Calculations on AcZnTaO₅ (space group C2/c) with r²SCAN yield an electrons per atom (filled shells, Ta 5d) of 2.3, a band centre from the valence band top (filled shells, Ta 5d) of -3.72 eV, an electrons per atom (filled shells, O 2p) of 4.9 and a band centre from the valence band top (filled shells, O 2p) of -2.28 eV.
Calculations on Ti5Al2Sb (space group I4/mcm) with r²SCAN yield an electrons per atom (filled shells, Ti 3d) of 3.0, a band centre from the Fermi level (filled shells, Ti 3d) of -1.19 eV, an electrons per atom (filled shells, Al 3p) of 2.5, a band centre from the Fermi level (filled shells, Al 3p) of -2.28 eV, an electrons per atom (filled shells, Sb 5s) of 1.5 and a band centre from the Fermi level (filled shells, Sb 5s) of -10.49 eV.
With r²SCAN, we obtain for ZrFeCoSi2 (space group I-4m2) an electrons per atom (filled shells, Si 3p) of 3.0 and a band centre from the Fermi level (filled shells, Si 3p) of -3.98 eV.
With r2SCAN+rVV10, we obtain for Au₄Sn₂Bi₃ (space group C2/m) an electrons per atom (filled shells, Au 5d) of 9.6, a band centre from the Fermi level (filled shells, Au 5d) of -4.87 eV, an electrons per atom (filled shells, Sn 5s) of 1.7, a band centre from the Fermi level (filled shells, Sn 5s) of -7.14 eV, an electrons per atom (filled shells, Sn 5p) of 2.6 and a band centre from the Fermi level (filled shells, Sn 5p) of -3.44 eV.
With r²SCAN, we obtain for Cr₃Fe₃GeAs₂ (space group P-62m) an electrons per atom (filled shells, Cr 3d) of 5.0, a band centre from the Fermi level (filled shells, Cr 3d) of -2.03 eV, an electrons per atom (filled shells, Fe 3d) of 6.8, a band centre from the Fermi level (filled shells, Fe 3d) of -2.48 eV, an electrons per atom (filled shells, Ge 4s) of 1.4 and a band centre from the Fermi level (filled shells, Ge 4s) of -9.92 eV.
With r²SCAN, we obtain for ordered W₀.₅Mo₀.₅O₃ (space group Amm2) an electrons per atom (filled shells, W 5d) of 3.0, a band centre from the valence band top (filled shells, W 5d) of -4.38 eV, an electrons per atom (filled shells, Mo 4d) of 3.3, a band centre from the valence band top (filled shells, Mo 4d) of -4.53 eV, an electrons per atom (filled shells, O 2p) of 4.7 and a band centre from the valence band top (filled shells, O 2p) of -2.78 eV.
Calculations on NaCrF₄ (space group P2₁/c) with r2SCAN+U yield an electrons per atom (filled shells, Cr 3d) of 3.8, a band centre from the valence band top (filled shells, Cr 3d) of -2.06 eV, an electrons per atom (filled shells, F 2p) of 5.7 and a band centre from the valence band top (filled shells, F 2p) of -3.56 eV.
With r²SCAN, we obtain for VO₂F (space group Cc) an electrons per atom (filled shells, V 3d) of 2.8, a band centre from the valence band top (filled shells, V 3d) of -3.53 eV, an electrons per atom (filled shells, O 2p) of 4.6, a band centre from the valence band top (filled shells, O 2p) of -2.38 eV, an electrons per atom (filled shells, F 2p) of 5.5 and a band centre from the valence band top (filled shells, F 2p) of -4.02 eV.
With r2SCAN+rVV10, we obtain for Rb₃K₂AuSb₂ (space group R-3m) an electrons per atom (filled shells, Rb 4p) of 6.0, a band centre from the valence band top (filled shells, Rb 4p) of -12.46 eV, an electrons per atom (filled shells, K 3p) of 6.0, a band centre from the valence band top (filled shells, K 3p) of -14.79 eV, an electrons per atom (filled shells, Au 5d) of 9.8 and a band centre from the valence band top (filled shells, Au 5d) of -3.77 eV.
Calculations on Rb₂Y₂Te₃S (space group P3m1) with r2SCAN+rVV10 yield an electrons per atom (filled shells, Rb 4p) of 6.0, a band centre from the valence band top (filled shells, Rb 4p) of -11.44 eV, an electrons per atom (filled shells, Y 4d) of 1.8, an electrons per atom (filled shells, Te 5s) of 1.7, a band centre from the valence band top (filled shells, Te 5s) of -10.17 eV and an electrons per atom (filled shells, Te 5p) of 4.8.
With r²SCAN, we obtain for Y₃Ni₈Pd (space group R3m) an electrons per atom (filled shells, Y 4d) of 2.3, a band centre from the Fermi level (filled shells, Y 4d) of -2.60 eV, an electrons per atom (filled shells, Ni 3d) of 8.9, a band centre from the Fermi level (filled shells, Ni 3d) of -1.79 eV, an electrons per atom (filled shells, Pd 4d) of 9.4 and a band centre from the Fermi level (filled shells, Pd 4d) of -2.74 eV.
With r²SCAN, we obtain for CsAgAlF₆ (space group Pnma) an electrons per atom (filled shells, F 2p) of 5.7 and a band centre from the valence band top (filled shells, F 2p) of -2.99 eV.
Calculations on Sr2InZrS5 (space group Cmc21) with r²SCAN yield an electrons per atom (filled shells, In 5s) of 0.9, a band centre from the valence band top (filled shells, In 5s) of -8.63 eV, an electrons per atom (filled shells, In 5p) of 1.6, an electrons per atom (filled shells, Zr 4d) of 2.8, an electrons per atom (filled shells, S 3p) of 5.0 and a band centre from the valence band top (filled shells, S 3p) of -4.24 eV.
Calculations on Ba₂EuPaO₆ (space group P2₁/c) with r²SCAN yield an electrons per atom (filled shells, Ba 5p) of 5.9, a band centre from the valence band top (filled shells, Ba 5p) of -11.40 eV, an electrons per atom (filled shells, Eu 5d) of 1.3, a band centre from the valence band top (filled shells, Eu 5d) of -2.76 eV, an electrons per atom (filled shells, Eu 4f) of 6.2 and a band centre from the valence band top (filled shells, Eu 4f) of -0.91 eV.
With r²SCAN, we obtain for Ba₃Pt₃In (space group C2/m) an electrons per atom (filled shells, Ba 5p) of 6.0, a band centre from the Fermi level (filled shells, Ba 5p) of -13.86 eV, an electrons per atom (filled shells, Pt 5d) of 9.4, a band centre from the Fermi level (filled shells, Pt 5d) of -2.78 eV, an electrons per atom (filled shells, In 5s) of 1.5 and a band centre from the Fermi level (filled shells, In 5s) of -5.51 eV.
Calculations on FeTi₃Sn₂(PO₄)₆ (space group P1) with r2SCAN+U yield an electrons per atom (filled shells, Sn 5p) of 0.9, a band centre from the valence band top (filled shells, Sn 5p) of -4.84 eV, an electrons per atom (filled shells, P 3p) of 1.0, a band centre from the valence band top (filled shells, P 3p) of -7.30 eV, an electrons per atom (filled shells, O 2p) of 5.0 and a band centre from the valence band top (filled shells, O 2p) of -5.08 eV.
Calculations on LaPd2Ga (space group Pnma) with r²SCAN yield an electrons per atom (filled shells, Ga 4s) of 1.2, a band centre from the Fermi level (filled shells, Ga 4s) of -6.71 eV, an electrons per atom (filled shells, Ga 4p) of 2.2 and a band centre from the Fermi level (filled shells, Ga 4p) of -2.64 eV.
With r²SCAN, we obtain for YbNiH3 (space group Pm-3m) an electrons per atom (filled shells, H 1s) of 1.1 and a band centre from the Fermi level (filled shells, H 1s) of -6.61 eV.
With r²SCAN, we obtain for Y₃MnPt₁₂ (space group P4/mmm) an electrons per atom (filled shells, Y 4d) of 2.2, a band centre from the Fermi level (filled shells, Y 4d) of -3.40 eV, an electrons per atom (filled shells, Mn 3d) of 5.4, a band centre from the Fermi level (filled shells, Mn 3d) of -2.86 eV, an electrons per atom (filled shells, Pt 5d) of 9.0 and a band centre from the Fermi level (filled shells, Pt 5d) of -3.11 eV.
Calculations on Ca₃Ni₃Zn₈ (space group Immm) with r²SCAN yield an electrons per atom (filled shells, Ni 3d) of 9.1, a band centre from the Fermi level (filled shells, Ni 3d) of -1.57 eV, an electrons per atom (filled shells, Zn 3d) of 10 and a band centre from the Fermi level (filled shells, Zn 3d) of -7.42 eV.
Calculations on Sc₆AuGa₃ (space group P2₁/m) with r²SCAN yield an electrons per atom (filled shells, Ga 4p) of 2.6 and a band centre from the Fermi level (filled shells, Ga 4p) of -2.14 eV.
Calculations on Sc₂Pd₃Si (space group P6₃/mmc) with r²SCAN yield an electrons per atom (filled shells, Sc 3d) of 1.7, a band centre from the Fermi level (filled shells, Sc 3d) of -2.34 eV, an electrons per atom (filled shells, Pd 4d) of 9.2, a band centre from the Fermi level (filled shells, Pd 4d) of -3.86 eV, an electrons per atom (filled shells, Si 3p) of 3.1 and a band centre from the Fermi level (filled shells, Si 3p) of -3.68 eV.
Calculations on Ba3Ag3In (space group Cmcm) with r²SCAN yield an electrons per atom (filled shells, In 5p) of 3.1 and a band centre from the Fermi level (filled shells, In 5p) of -1.35 eV.
Calculations on NH₄GdP₄O₁₂ (space group C2/c) with r²SCAN yield an electrons per atom (filled shells, Gd 4f) of 7.0, a band centre from the valence band top (filled shells, Gd 4f) of -2.01 eV, an electrons per atom (filled shells, P 3p) of 1.1, a band centre from the valence band top (filled shells, P 3p) of -5.71 eV, an electrons per atom (filled shells, O 2p) of 5.0 and a band centre from the valence band top (filled shells, O 2p) of -2.80 eV.
Calculations on Cs2MnVBr6 (space group Fm-3m) with r2SCAN+U+rVV10 yield an electrons per atom (filled shells, Br 4p) of 5.6 and a band centre from the valence band top (filled shells, Br 4p) of -2.53 eV.
With r²SCAN, we obtain for ScRh₂PdB (space group P4/mmm) an electrons per atom (filled shells, B 2p) of 2.4 and a band centre from the Fermi level (filled shells, B 2p) of -4.96 eV.
With r2SCAN+U, we obtain for RbBe₂MoF₈ (space group R-3) an electrons per atom (filled shells, Rb 4p) of 6.0, a band centre from the valence band top (filled shells, Rb 4p) of -8.12 eV, an electrons per atom (filled shells, Mo 4d) of 3.8, a band centre from the valence band top (filled shells, Mo 4d) of -2.26 eV, an electrons per atom (filled shells, F 2p) of 5.6 and a band centre from the valence band top (filled shells, F 2p) of -4.02 eV.
With r²SCAN, we obtain for La₂Pd₂SiP (space group P-6m2) an electrons per atom (filled shells, Si 3p) of 3.1, a band centre from the Fermi level (filled shells, Si 3p) of -2.03 eV, an electrons per atom (filled shells, P 3p) of 3.8 and a band centre from the Fermi level (filled shells, P 3p) of -3.03 eV.
With r2SCAN+U, we obtain for Sr₃Fe₂ScO₉ (space group P-3m1) an electrons per atom (filled shells, Fe 3d) of 5.6, a band centre from the Fermi level (filled shells, Fe 3d) of -5.83 eV, an electrons per atom (filled shells, Sc 3d) of 1.3, a band centre from the Fermi level (filled shells, Sc 3d) of -3.02 eV, an electrons per atom (filled shells, O 2p) of 5.1 and a band centre from the Fermi level (filled shells, O 2p) of -2.35 eV.
Calculations on Ba₂AlGe₂ (space group Ibam) with r²SCAN yield an electrons per atom (filled shells, Ba 5p) of 6.0, a band centre from the Fermi level (filled shells, Ba 5p) of -13.75 eV, an electrons per atom (filled shells, Al 3p) of 2.1, a band centre from the Fermi level (filled shells, Al 3p) of -3.99 eV, an electrons per atom (filled shells, Ge 4s) of 1.6 and a band centre from the Fermi level (filled shells, Ge 4s) of -7.65 eV.
With r²SCAN, we obtain for Rb2PbZnO4 (space group I-4) an electrons per atom (filled shells, Rb 4p) of 6.0, a band centre from the valence band top (filled shells, Rb 4p) of -9.73 eV, an electrons per atom (filled shells, Pb 6s) of 1.0, a band centre from the valence band top (filled shells, Pb 6s) of -6.91 eV, an electrons per atom (filled shells, Pb 6p) of 1.0 and a band centre from the valence band top (filled shells, Pb 6p) of -2.86 eV.
Calculations on huntite-type ErFe₃(BO₃)₄ (space group R32) with r2SCAN+U yield an electrons per atom (filled shells, Er 5d) of 1.1, a band centre from the valence band top (filled shells, Er 5d) of -3.51 eV, an electrons per atom (filled shells, Fe 3d) of 5.6, a band centre from the valence band top (filled shells, Fe 3d) of -5.82 eV, an electrons per atom (filled shells, B 2p) of 1.0 and a band centre from the valence band top (filled shells, B 2p) of -4.84 eV.